DFT results

Ga substituting for Al in MnAlF5 in Cmcm (1 in 6) was studied in r2SCAN+rVV10, where its substitutional energy equals 3.96 eV. Within GGA-PBEsol, the (11-20) surface of PtAuAg2 in R-3m (4.2 Å film) (remark: doubtful) is found to have a N(E) within ~0.2 eV of E_F of 0.609 states/eV per atom. Within HISS, ZnInPS(11-20) in #160 (4.0 Å thick layer) is found to have a valence band maximum below the vacuum level of 6.56 eV. Within DFT-LDA, Sb substituting for Sn in MgCu2SnSe4 in I-42m (1 in 4) is found to have a calculated highest occupied to lowest unoccupied eigenvalue gap of 0.000 eV. In2S2Se(0 0 1) in #15 (8.9 Å thick layer) was studied in r²SCAN, where its calculated energy band gap equals 2.10 eV. A two-dimensional (2D) nanosheet of Tl2ReBr6 in #12 (1-layer slab) was studied in HSEsol (remark: not the ground state), where its calculated energy band gap equals 2.31 eV. Fe3Co8Ni2 in #12 was studied in r²SCAN, where its N(E) within ~0.4 eV of E_F equals 0.772 states/eV per atom, its electron spin polarization in an energy window around E_F equals -66.19 % and its largest single-site spin moment (m_max) equals 2.850 μ_B. La2CoIr3 in #166 was studied in rMS-RPBEl (remark: doubtful: it includes the strain energy of another functional's geometry), where its formation energy per atom equals -0.53 eV per atom. Within r2SCAN+D3(BJ)-ATM, a two-dimensional (2D) nanosheet of OsO2Cl2 in #139 (1-layer slab) (remark: doubtful) is found to have an energy of cleavage of 0.22 J/m2. Sr2Ti2AsSbOF2 in #107 was studied in GGA-PBEsol, where its incompressibility equals 78 GPa. The neutral H vacancy (Vac_H) in VTe2H in #160 (28 atoms per supercell, pure elements as reference) was studied in rVV10, where its formation energy equals -0.08 eV. P incorporated on the O sublattice (P_O) (site 2 of 4) in Ga2GeO5 in #58 (1 in every 20 substituted) was studied in r2SCAN+rVV10, where its substitutional energy equals 5.73 eV. A neutral As-on-Sc antisite (As_Sc) in YScAs2O8 in #119 (supercell of 48 atoms) was studied in HSE, where its calculated widest gap in the density of states around E_F equals 5.720 eV and its calculated highest occupied to lowest unoccupied eigenvalue gap equals 5.720 eV. Within GGA-PBEsol, Pd substituting for Cu in VCuGa2 in P4/mmm (1 in 8) is found to have a N(E) within ~0.4 eV of E_F of 0.459 states/eV per atom. Within r²SCAN, a neutral Ta vacancy in TaWN in P3m1 (27-atom cell) is found to have a N(E) within ~0.4 eV of E_F of 0.434 states/eV per atom. Within PET-OMat-S (machine-learned potential), NbAu(1 1 0) in #123 (6.0 Å thick layer) is found to have a surface energy γ of 1.74 J/m2. Au incorporated on the Pd sublattice (Au_Pd) (site 2 of 2) in D022 TaPd3 (1 in every 27 substituted) was studied in HSE, where its N(E) within ~0.4 eV of E_F equals 0.277 states/eV per atom. Within PET-OMAD-S (machine-learned potential), BaTiBi3 in #194 is found to have a G_VRH of 15.50 GPa, an E_VRH of 41.72 GPa, an elastic stiffness c11 of 62.54 GPa, an elastic stiffness c12 of 36.43 GPa, an elastic stiffness c13 of 37.27 GPa and an elastic stiffness c33 of 58.48 GPa. WTiO4(1 1 0) in #26 (3.6 Å thick layer) was studied in r²SCAN, where its surface energy γ equals 0.47 J/m2. GaAl3P3As(11-20) in #156 (9.7 Å thick layer) was studied in DFT-LDA, where its conduction band minimum below the vacuum level equals 4.15 eV. Within GAM, MgYPd(10-10) in #189 (12.8 Å thick layer) is found to have a N(E) within ~0.2 eV of E_F of 0.923 states/eV per atom. Within r²SCAN, the neutral Cd vacancy (V_Cd) (site 3 of 6) in MgCd6S3Te4 in #160 (supercell of 42 atoms) is found to have a mean radial shift ⟨Δr⟩ of the defect's first neighbours (negative if inward) of -0.271 Å and a max. displacement of host atoms of 0.325 Å. The neutral O vacancy (V_O) (next to 2 Ta) in K3ScTa2O9 in #164 (30 atoms per supercell, pure elements as reference) was studied in HSE (remark: doubtful: it includes the strain energy of another functional's geometry), where its formation energy equals -1.91 eV. A neutral S-on-Se antisite (S_Se) in a sheet of Hf3S3Se2Te (supercell of 36 atoms) was studied in HSE, where its calculated widest gap in the density of states around E_F equals 1.344 eV and its calculated highest occupied to lowest unoccupied eigenvalue gap equals 1.344 eV.